Simulation summary

## CsRhSe2 [P-3m1], (11-20) surface, 9.7 Å film
rev-vdW-DF2 results
remark: doubtful: it includes the strain energy of another functional's geometry
specific surface energy: 0.59 J/m2

## BeZnTe$_2$ [#26], (010) surface, 7.1 Å thick layer
r2SCAN+rVV10 results
specific surface energy: 0.46 J/m2

## Co$_5$Pd$_3$ [#156], (11$\bar{2}$0) surface, 3.9 Å thick layer
MEAM (force field) results
specific surface energy: 1.98 J/m2

## Fe$_5$PtPdNi$_3$ [#38], (010) surface, 3.6 Å thick layer
SOGGA results
remark: doubtful: it includes the strain energy of another functional's geometry
specific surface energy: 2.63 J/m2